{"formula": "K2IrCl5·H2O", "sg": "Pnma", "xc": "r²SCAN", "mean on site force constant (K) [N/m]": 23, "mean on site force constant (Ir) [N/m]": 410, "mean on site force constant (O) [N/m]": 605, "mean on site force constant (H) [N/m]": 256, "mean on site force constant (Cl) [N/m]": 87}
{"formula": "Ga3Os", "sg": "P42/mnm", "xc": "r²SCAN", "rms displacement along one axis at 298 K (Os) [Å]": 0.053, "rms displacement along one axis at 298 K (Ga) [Å]": 0.087}
{"formula": "lead sesquioxide", "sg": "P21/c", "xc": "r²SCAN", "highest mode slope [cm-1/GPa]": 8.1, "highest mode Gruneisen parameter": 1.11, "least Gruneisen parameter of modes from 50 cm-1": -1.4, "bulk modulus [GPa]": 77}
{"formula": "CuMg2", "sg": "Fddd", "xc": "r²SCAN", "plasma energy [eV]": 5.7, "root mean square Fermi speed [×10⁶ m/s]": 0.90, "coupling weighted logarithmic mean phonon energy [meV]": 18, "coupling weighted root mean square phonon energy [meV]": 23, "lambda times mean square phonon energy [meV²]": 98, "phonon energy below which half of lambda lies [meV]": 19}
{"formula": "CsNdS2", "sg": "R-3m", "case": "at 300 K", "xc": "r2SCAN+rVV10", "median free path (heat carriers) [nm]": 21, "median speed (heat carriers) [km/s]": 2.0, "median lifetime (heat carriers) [ps]": 12}
{"formula": "Na2[B(OH)4]Cl", "sg": "P4/nmm", "case": "electrons", "xc": "r2SCAN + SOC", "Seebeck coefficient at 900 K (doping 1e+18 per cm³) [μV/K]": -547, "Seebeck coefficient at 900 K (doping 1e+19 per cm³) [μV/K]": -350, "Seebeck coefficient at 900 K (doping 1e+20 per cm³) [μV/K]": -166}
{"formula": "Be2MgN2", "sg": "P-3m1", "case": "at 600 K", "xc": "r²SCAN", "frequency below which heat is carried (50%) [cm-1]": 249, "frequency below which heat is carried (90%) [cm-1]": 541}
{"formula": "rock-salt cadmium sulfide", "case": "holes", "xc": "HSE06 + SOC", "highest power factor over relaxation time (300 K) [×10¹⁰ W/(m K² s)]": 130, "highest power factor over relaxation time (600 K) [×10¹⁰ W/(m K² s)]": 230, "highest power factor over relaxation time (900 K) [×10¹⁰ W/(m K² s)]": 290}
{"formula": "CrGaO6Sn", "sg": "P42nm", "case": "at 300 K", "xc": "r2SCAN+U", "lattice thermal conductivity (a) [W/(m K)]": 6.0, "lattice thermal conductivity (b) [W/(m K)]": 6.0, "lattice thermal conductivity (c) [W/(m K)]": 6.5}
{"formula": "As2Se3", "sg": "R-3m", "xc": "r2SCAN+rVV10", "nearest neighbours (As–Se) [Å]": 2.62}
{"formula": "ThPtSn", "sg": "F-43m", "xc": "r²SCAN", "highest phonon frequency [cm-1]": 160, "highest longitudinal phonon frequency at gamma [cm-1]": 143, "mean phonon frequency [cm-1]": 105, "Debye temperature of the mean phonon frequency [K]": 201, "widest phonon gap [cm-1]": 0, "zero point energy [meV/atom]": 19.5}
{"formula": "gray selenium", "case": "free carriers (electrons)", "xc": "HSE06 + SOC", "Seebeck coefficient at 600 K (doping 1e+18 per cm³) [μV/K]": -482, "Seebeck coefficient at 600 K (doping 1e+19 per cm³) [μV/K]": -289, "Seebeck coefficient at 600 K (doping 1e+20 per cm³) [μV/K]": -135, "Seebeck coefficient at 600 K (doping 1e+21 per cm³) [μV/K]": -95}
{"formula": "AgCdInS3", "sg": "Cm", "xc": "r2SCAN+rVV10", "highest phonon frequency [cm-1]": 356, "highest longitudinal phonon frequency at gamma [cm-1]": 356, "mean phonon frequency [cm-1]": 174, "Debye temperature of the mean phonon frequency [K]": 333, "widest phonon gap [cm-1]": 65, "zero point energy [meV/atom]": 32.3}
{"formula": "CuH12N2O6Sn", "sg": "P-1", "xc": "r2SCAN+rVV10", "vibrational free energy (50 K) [meV/atom]": 207, "vibrational free energy (100 K) [meV/atom]": 206, "vibrational free energy (200 K) [meV/atom]": 201, "vibrational free energy (298 K) [meV/atom]": 191, "vibrational free energy (600 K) [meV/atom]": 137, "vibrational free energy (1000 K) [meV/atom]": 27}
{"formula": "sodium nickel carbonophosphate", "sg": "P21/m", "xc": "HSE06", "electronic permittivity": 2.51, "refractive index": 1.58, "birefringence": 0.066, "reflectance below the gap": 0.051, "electronic polarisability [Å³ per formula unit]": 11.8}
{"formula": "GdMnGe2O7", "sg": "Cmme", "xc": "r2SCAN+U", "net moment [μB per atom]": 0.00}
{"formula": "C14H26CdN2O12", "sg": "P-1", "case": "electrons", "xc": "HSE06 + SOC", "remark": "The electrons are so heavy that they may hop rather than move in bands, which the calculation assumes", "highest power factor over relaxation time (300 K) [×10¹⁰ W/(m K² s)]": 6.1, "highest power factor over relaxation time (600 K) [×10¹⁰ W/(m K² s)]": 6.4, "highest power factor over relaxation time (900 K) [×10¹⁰ W/(m K² s)]": 5.3}
{"formula": "BRbS3", "sg": "P21/c", "xc": "r²SCAN", "mean phonon frequency (Rb) [cm-1]": 61, "mean phonon frequency (B) [cm-1]": 611, "mean phonon frequency (S) [cm-1]": 266}
{"formula": "Gd6MoO12", "sg": "R-3", "xc": "r²SCAN", "rms displacement along one axis at 298 K (Gd) [Å]": 0.069, "rms displacement along one axis at 298 K (Mo) [Å]": 0.060, "rms displacement along one axis at 298 K (O) [Å]": 0.082}
{"formula": "BaN2Zr", "sg": "P4/nmm", "xc": "r²SCAN", "strongest infrared line [cm-1]": 396, "strongest infrared line's intensity [km/mol]": 3762, "total infrared intensity [km/mol]": 6540, "highest polar longitudinal frequency [cm-1]": 746}
{"formula": "C5H5N2NaO4", "sg": "P-1", "xc": "r2SCAN and r2SCAN+rVV10", "electronic permittivity": 2.88, "ionic permittivity": 1.88, "refractive index": 1.70, "birefringence": 0.501, "reflectance below the gap": 0.067, "electronic polarisability [Å³ per formula unit]": 16.0}
{"formula": "iron mercury thiocyanate", "sg": "I-4", "xc": "r²SCAN", "highest phonon frequency [cm-1]": 2178, "highest longitudinal phonon frequency at gamma [cm-1]": 2173, "mean phonon frequency [cm-1]": 458, "Debye temperature of the mean phonon frequency [K]": 879, "widest phonon gap [cm-1]": 1296, "zero point energy [meV/atom]": 85.2}
{"formula": "Ba4GaO8Ta", "sg": "Cmmm", "case": "at 300 K", "xc": "r²SCAN", "frequency below which heat is carried in 100 nm grains (50%) [cm-1]": 70, "frequency below which heat is carried in 100 nm grains (90%) [cm-1]": 317}
{"formula": "SSe2Y2", "sg": "Immm", "case": "at 300 K", "xc": "r2SCAN+rVV10", "lattice thermal conductivity within one 100 nm grain (a) [W/(m K)]": 6.9, "lattice thermal conductivity within one 100 nm grain (b) [W/(m K)]": 6.7, "lattice thermal conductivity within one 100 nm grain (c) [W/(m K)]": 2.3}